Computed values

Formula; Symmetry; System; Theory; Remark; Result
dissociation of FeBr(CO)3⁻ into Fe(CO)3⁻ and Br in the gas phase; -; -; ωB97M-V//ωB97X-D3(BJ); "not checked against measurements; a ground state's spin is unsure"; fragmentation energy at 0 K 4.24 eV
AlN; -; H_i diffusion, path: the lowest for long-range travel along one line, charge -1; DFT (r2SCAN); "a rival form or path lies close; not checked against measurements"; "activation energy for migration under hydrostatic strain, volume change -1.5% 1.880 eV; activation energy for migration under hydrostatic strain, volume change +1.5% 1.870 eV; diffusion barrier at -2% equibiaxial strain in the (001) plane 2.304 eV; diffusion barrier at +2% equibiaxial strain in the (001) plane 1.499 eV; Em under [100] uniaxial stress at -1% strain 1.941 eV; Em under [100] uniaxial stress at +1% strain 1.800 eV"
zircon-type HfSiO4; -; substitutional As on the O site; hybrid DFT (HSE06); "an unsure finite-size correction; the host's gap may be too narrow; not checked against measurements"; "(5+/3+) level relative to the valence band maximum 2.66 eV; (5+/3+) level's depth below the conduction band minimum 4.56 eV"
CoSi2; Fm-3m, No. 225; substrate-free layer, 0.71 nm thick, parallel to the (100) plane, thickness 5 atomic layers, two Si-terminated surfaces, T = 300 K, I ∥ [011]; RPBE on rescaled r2SCAN geometries; not checked against measurements; "G_ball/W 6.18 G₀/nm; ballistic conductance per unit cross-sectional area 0.667 ×10¹⁵ S/m²; ballistic conductance per unit area normalised by its bulk value 0.852; electrical conductivity normalized to the bulk value for the same constant relaxation time 0.763"
tetragonal BaTiO3; P4mm, No. 99; substitutional N on the O site, 2c site, 2-fold coordinated by titanium, average site–Ti distance 1.99 Å; hybrid DFT (HSE06); "the perfect host is probably unstable at 0 K; an unsure finite-size correction; the host's gap is unsure; not checked against measurements"; "(5+/4+) level relative to the valence band maximum 0.74 eV; (5+/4+) level's depth below the conduction band minimum 2.63 eV"
a 3-atom Rh cluster on TiN(111), with a full layer of NH in the places of the next N; -; lowest heaped or upright form; r2SCAN+rVV10; an idealized termination; "shortest Rh-Rh distance in the cluster 2.31 Å; closest contact with a surface N atom 2.06 Å; Q_Bader of the cluster 0.13 e; net spin magnetization of the cluster by Hirshfeld partitioning 2.8 Bohr magnetons; cluster/support interaction energy with the isolated cluster kept at its adsorbed geometry (positive for attraction) 2.58 eV"
the reaction CHCCHCCF2* → CCCHCCF2* + H* on Al-terminated θ-CuAl2(001); -; -; optB88-vdW//rev-vdW-DF2; not checked against measurements; reaction energy at infinite separation of the adsorbed species 0.46 eV
bare Mo(110); -; "reaction MoCl5 → MoCl4* + Cl* at a full inhibitor layer of butylphosphonic acid (bound by BuPO3H2 → PC4H10O3* + ½ H2; 5.9 per nm²), 1.54 nm² cell, gas at 10 Pa"; transition-state theory on r2SCAN+rVV10; "not checked against measurements; each molecule is taken to wait as the bound ion; from a constrained structure, not a true saddle; the adsorbed precursor is ionized, so this holds only at about one per cell; the final products' energy is unknown; with estimated vibrations"; "common logarithm of the net per-site reaction rate in s⁻¹ at 250 °C, competition from other reactions ignored -60.5; common logarithm of the net per-site reaction rate in s⁻¹ at 400 °C, competition from other reactions ignored -45.9; common logarithm of the net per-site reaction rate in s⁻¹ at 550 °C, competition from other reactions ignored -37.7"
amorphous 2:1:1 indium-gallium-zinc oxide; -; "O atom (bonded to 2 In and 1 Ga; 3.37 Å from the defect) at an O vacancy holding two H (charge +2; as one H on metal and a hydroxyl; the missing O was bonded to 3 In; nearest metals In at 1.9 Å, In at 2.1 Å, In at 2.3 Å, In at 3.1 Å and Ga at 3.3 Å)"; LAK on r2SCAN geometries; "such values missed their lab check; a learned potential made the glass"; electric quadrupole coupling constant C_Q of the O-17 nucleus 4.00 MHz
isolated neutral Ne–Na atom pair; -; lowest state found, head-on (180° c.m. scattering), c.m. energies; scalar-relativistic CCSD(T); not checked against measurements; "minimum internuclear distance at a collision energy of 1000 eV 0.3181 Å; minimum internuclear distance at a collision energy of 3000 eV 0.1859 Å"
isolated neutral Sr–Pt atom pair; -; projectile: Pt, target: Sr at rest, energy: lab frame, scattering: classical, potential: repulsive part, state: lowest found; scalar-relativistic r2SCAN; not checked against measurements; "nuclear stopping cross section at 323 eV 686 eV Å²; nuclear stopping cross section at 968 eV 1370 eV Å²; nuclear stopping cross section at 3226 eV 2670 eV Å²; nuclear stopping cross section at 9679 eV 4410 eV Å²"
Sr/Sn co-doped zinc-blende GaN (25% Sr and 25% Sn, as fractions of cation sites); -; σ = 0, single SQS configuration, Ga24Sr12Sn12N48; DFT (LDA); not checked against measurements; lattice parameter a 4.815 Å
α-cristobalite SiO2(101) surface with 4.9 single silanols/nm²; -; "etch step (*NH)2(*O)SiF + HF(g) → (*NH)2SiF2 + *OH (HF breaking the Si-O back bond; NH in place of two of the site's O neighbours), simulation cell of 1.63 nm²"; r2SCAN+rVV10; -; "zero-point energy term ΔZPE in the reaction barrier from the adsorbed state -0.05 eV; ΔZPE (separated reactants → TS) 0.03 eV; ZPE correction to the reactant adsorption energy 0.08 eV; zero-point energy difference, product minus isolated reactants 0.08 eV"
MoNiP; P-62m, No. 189; cell and coordinates from the r²SCAN meta-GGA; DFT (r2SCAN); -; "Sharvin conductance per unit area through the (0001) plane 0.435 ×10¹⁵ S/m²; Sharvin conductance per unit area through the (10-10) plane 0.457 ×10¹⁵ S/m²; Sharvin conductance per unit area through the (11-20) plane 0.458 ×10¹⁵ S/m²; Sharvin conductance per unit area through the (10-11) plane 0.450 ×10¹⁵ S/m²"
dissociation of adsorbed SiCl3F into adsorbed SiCl2F and adsorbed Cl on the Ru/Si-terminated (110) surface of CsCl-type RuSi; -; -; optB88-vdW//rev-vdW-DF2; "the same calculation in rev-vdW-DF2 missed its lab check; DFT didn't follow the whole path"; "forward activation barrier from the adsorbed reactant 0.70 eV; saddle-point energy with respect to the gaseous reactant 0.20 eV"
amorphous Al2O3 with 7.2 OH per nm²; -; "reaction O-H* + MoF6 → O-MoF5* + HF at a full inhibitor layer of acetic acid (bound by AcOH + OH* → C2H3O2* + H2O; 5.4 per nm²), 1.11 nm² cell"; rev-vdW-DF2//r2SCAN+rVV10; "not checked against measurements; from a constrained structure, not a true saddle; its electronic state is in doubt; one patch of a glass that a learned potential made; the constraint may raise the top; the reference layer relaxed to a lower form; the slab has a lower form; the true top may be higher"; "apparent barrier (transition state vs. separated reactants) 2.60 eV; barrier height measured from the adsorbed state 2.85 eV; transition-state energy difference between the inhibited and uninhibited surfaces (inhibited − uninhibited, each at its best site) 3.44 eV"
F in place of one Ta atom 3.3 Å below the Si-terminated TaSi2(10-12) surface; -; F relaxes off the site; RPBE on rescaled rev-vdW-DF2 geometries; "the same calculation in rev-vdW-DF2 missed its lab check on pure metals; a host atom moved far off its site; metastable, as the impurity lies lower away from the site"; "substitution energy of F for Ta (F referenced to gas-phase HF minus ½ H2, Ta to solid Ta) 4.40 eV; segregation energy relative to the equivalent site 4.2 Å below the surface (negative if this site is favored) -0.20 eV"
the Σ9 (552)/(-1-12)[1-10] asymmetric tilt grain boundary in fcc Al; -; -; RPBE; the same calculation in r2SCAN missed its lab check; GB energy 0.454 J m-2
gas-phase dissociation dmamp⁻ → (CH3)2NCH2C(O)CH3 + CH3⁻; -; parent molecule: 1-dimethylamino-2-methyl-2-propoxyl radical; ωB97M-V//ωB97X-D3(BJ); not checked against measurements; fragmentation energy at 0 K 2.06 eV
Al3Hf; I4/mmm, No. 139; interstitial C, Al3Ti-type structure; DFT (r2SCAN); -; "defect relaxation volume (256-site supercell) 7.6 Å3; nearest defect atom–Al distance 2.00 Å; Bader charge of the C defect atom -3.04 e"
OH on Se's site in free-standing monolayer PdSe2 (pentagonal); -; -; r2SCAN+rVV10; "a lower bound, as the guest's own compounds aren't counted; not checked against measurements"; "formation energy in the neutral charge state in the Se-rich limit, with O and H referenced to gas-phase O2 and H2, respectively -0.48 eV; formation energy in the neutral charge state in the Pd-rich limit, with O and H referenced to gas-phase O2 and H2, respectively -0.74 eV"
Ga-substituted wurtzite Al0.67Sc0.33N (8.33% cation-site substitution); -; (0001) thin film under -2% biaxial strain, one quasirandom Al28Sc16Ga4N48 supercell; DFT-PBEsol; not checked against measurements; "clamped static relative permittivity perpendicular to the c axis 9.96; c-axis static dielectric constant, strain-clamped 12.46"
amorphous In-Ga-Zn oxide (In:Ga:Zn = 1:3:6); -; O atom (neighbours Ga at 1.90 Å (which has 4 O), Zn at 1.92 Å (4 O), Zn at 2.03 Å (4 O), Zn at 2.09 Å (5 O)), defect-free, quenched sample 3, 1 eV broadening, energy scale calibrated to ZnO's measured peak; r2SCAN with half a core hole; "not checked against measurements; a learned potential made the glass"; "cross section at the 1st of 3 maxima in the O K-edge NEXAFS spectrum 1.04 Mb; X-ray absorption cross-section σ at the 2nd of 3 O K-edge peaks 0.97 Mb; O K-edge absorption cross section at the 3rd of 3 peaks 0.98 Mb"
SiH2Cl2 adsorbate on a bare α-MoO3(010) slab; -; associative (non-dissociative) adsorption at 0.77 nm⁻²; HSE06-D3//r2SCAN+rVV10; "not checked against measurements; at best metastable, as a reacted form is lower in r2SCAN+rVV10"; adsorption energy (negative if bound) -0.37 eV